Calculated properties

Crystal; Case; Functional; Remark; E_seg at the most stable site (reference: most stable site in bulk Cu, negative = bound) [eV]
Zn-doped Σ9 (221)[1-10] symmetric tilt grain boundary in fcc Cu; boundary loaded with 1.3 solute atoms per nm²; RPBE; the same calculation in r2SCAN missed its lab check; -0.05